InPdCuLa in R3m; DFT (PBEsol); lowest zone-centre optic mode frequency (negative when imaginary) 61.84 cm⁻¹
K2TiTeO6 in Fm-3m; SevenNet-0 (machine-learned potential); lowest zone-centre optic mode frequency (negative when imaginary) 150.3 cm⁻¹